First-principles data

formula, system, theory, remark, result
bare Ir(111), "C atom (bonded to 3 H and N; one of 3 alike) of intact adsorbed NMe3, coverage 0.98 per nm²", RPBE ΔSCF on r2SCAN+rVV10 geometries, not checked against measurements, "core-level C 1s binding-energy shift (relative to C bonded to 3 H and N in gaseous NMe3, after adding the adsorbate-free surface's work function) -0.60 eV"
"dried amorphous SiO2, with strained, exposed Si and 1.4 free OH per nm²", "C atom (bonded to 3 H and O) of intact adsorbed MeOH, coverage 0.69 per nm²", PBEsol ΔSCF on r2SCAN+rVV10 geometries, "not checked against measurements; one small patch, and a learned potential made the glass; the surface is metastable, as it has a lower form", core-level C 1s binding-energy shift (relative to C bonded to 3 H and O in gaseous MeOH) 1.13 eV
Ru(0001) surface with a 1/4 ML p(2×2) oxygen adlayer in hcp hollow sites, "C atom (bonded to 3 H and S) of intact adsorbed MeSO3H, coverage 0.99 × 10¹⁴ cm⁻²", r2SCAN ΔSCF on r2SCAN+rVV10 geometries, "not checked against measurements; at best metastable, as a reacted form is lower", "core-level C 1s binding-energy shift (relative to C bonded to 3 H and S in gaseous MeSO3H, after adding the adsorbate-free surface's work function) -1.53 eV; initial-state part of the C 1s shift (relative to C bonded to 3 H and S in gaseous MeSO3H, after adding the adsorbate-free surface's work function) 0.36 eV; final-state (screening) part of the C 1s shift (relative to C bonded to 3 H and S in gaseous MeSO3H, after adding the adsorbate-free surface's work function) -1.89 eV"
bare (110)-oriented molybdenum surface, "C atom (in C4F4; bonded to F and 2 C, and to Mo of the surface) of reacted hexafluorobutadiene (split into C4F4 (on Mo) and 2 × F (on Mo)), coverage 0.89 × 10¹⁴ cm⁻²", r2SCAN ΔSCF on r2SCAN+rVV10 geometries, not checked against measurements; other products may be lower, "core-level C 1s binding-energy shift (relative to C bonded to 2 C and F in gaseous C4F6, after adding the adsorbate-free surface's work function) -3.30 eV; initial-state part of the C 1s shift (relative to C bonded to 2 C and F in gaseous C4F6, after adding the adsorbate-free surface's work function) 0.22 eV; final-state (screening) part of the C 1s shift (relative to C bonded to 2 C and F in gaseous C4F6, after adding the adsorbate-free surface's work function) -3.52 eV"
clean Si(100)-p(2×2) surface with asymmetric dimers, "C atom (bonded to 3 H and In; one of 3 alike) of intact adsorbed InMe3, coverage 0.85 × 10¹⁴ cm⁻²", r2SCAN ΔSCF on r2SCAN+rVV10 geometries, "not checked against measurements; at best metastable, as a reacted form is lower", core-level C 1s binding-energy shift (relative to C bonded to 3 H and In in gaseous InMe3) -2.07 eV; initial-state part of the C 1s shift (relative to C bonded to 3 H and In in gaseous InMe3) -0.20 eV; final-state (screening) part of the C 1s shift (relative to C bonded to 3 H and In in gaseous InMe3) -1.87 eV
RuAl(110) (clean surface), "C atom (bonded to 2 H, C and Al) of intact adsorbed AlEt3, coverage 1.00 × 10¹⁴ cm⁻²", r2SCAN ΔSCF on r2SCAN+rVV10 geometries, not checked against measurements, "core-level C 1s binding-energy shift (relative to C bonded to 2 H, C and Al in gaseous AlEt3, after adding the adsorbate-free surface's work function) -1.21 eV; initial-state part of the C 1s shift (relative to C bonded to 2 H, C and Al in gaseous AlEt3, after adding the adsorbate-free surface's work function) 0.78 eV; final-state (screening) part of the C 1s shift (relative to C bonded to 2 H, C and Al in gaseous AlEt3, after adding the adsorbate-free surface's work function) -1.99 eV"
amorphous HfO2 with 6.7 OH per nm², "C atom (bonded to 3 H and C) of intact adsorbed EtOH, coverage 0.84 per nm²", PBEsol ΔSCF on r2SCAN+rVV10 geometries, "not checked against measurements; one small patch, and a learned potential made the glass", core-level C 1s binding-energy shift (relative to C bonded to 3 H and C in gaseous EtOH) -1.13 eV
"Si3N4(0001) (β phase, NH2: 6.0 nm⁻², NH: 6.0 nm⁻²)", "C atom (in C9H17N2Zr; bonded to 3 H and N; one of 4 alike) of the adsorbed product of the step N-H* + ZrCp(NMe2)3 → N-Zr(C5H5)(NMe2)2* + HNMe2, coverage 0.67 × 10¹⁴ cm⁻²", HSE06 ΔSCF on r2SCAN+rVV10 geometries, not checked against measurements; the product may have lower forms, core-level C 1s binding-energy shift (relative to C bonded to 3 H and N in gaseous ZrCp(NMe2)3) -1.11 eV
uncovered (111) face of CoSi2 with a terminal silicon–cobalt–silicon trilayer, "C atom (bonded to 3 H and N; C-N 1.49 Å; one of 8 alike) of intact adsorbed Ta(NMe2)5, coverage 0.91 × 10¹⁴ cm⁻²", PBEsol ΔSCF on r2SCAN+rVV10 geometries, "not checked against measurements; at best metastable, as a reacted form is lower", "core-level C 1s binding-energy shift (relative to C bonded to 3 H and N in gaseous Ta(NMe2)5, after adding the adsorbate-free surface's work function) -0.16 eV"
bare (110)-oriented tungsten surface, "C atom (in C2H5Zn; bonded to 2 H, C and Zn) of reacted ZnEt2 (split into C2H5Zn (on W) and C2H5 (on W)), coverage 0.88 × 10¹⁴ cm⁻²", r2SCAN ΔSCF on r2SCAN+rVV10 geometries, not checked against measurements; other products may be lower, "core-level C 1s binding-energy shift (relative to C bonded to 2 H, C and Zn in gaseous ZnEt2, after adding the adsorbate-free surface's work function) -1.42 eV; initial-state part of the C 1s shift (relative to C bonded to 2 H, C and Zn in gaseous ZnEt2, after adding the adsorbate-free surface's work function) 0.72 eV; final-state (screening) part of the C 1s shift (relative to C bonded to 2 H, C and Zn in gaseous ZnEt2, after adding the adsorbate-free surface's work function) -2.14 eV"
"hydroxylated α-Al2O3(0001), with 15.3 bridging OH per nm²", "C atom (in C5HF6O2, which has no bond to the surface; bonded to 3 F and C; one of 2 alike) of reacted hexafluoroacetylacetone (enol) (split into C5HF6O2 (with no bond to the surface) and H (on O)), coverage 0.73 per nm²", HSE06 ΔSCF on r2SCAN+rVV10 geometries, not checked against measurements; other products may be lower, "core-level C 1s binding-energy shift (relative to C bonded to 3 F and C in gaseous Hhfac, 1.32, 1.34, 1.35 and 1.54 Å from its heavy neighbours) -2.27 eV"
TiN(100) (clean surface), "C atom (in C4H12NSi; bonded to 3 H and Si; one of 2 alike) of the adsorbed product of the step SiMe2(NMe2)2 → SiMe2(NMe2)* + NMe2*, coverage 0.86 × 10¹⁴ cm⁻²", PBEsol ΔSCF on r2SCAN+rVV10 geometries, not checked against measurements; the product may have lower forms; the hole is probably overscreened in this small cell, "core-level C 1s binding-energy shift (relative to C bonded to 3 H and Si in gaseous SiMe2(NMe2)2, after adding the adsorbate-free surface's work function) -2.04 eV"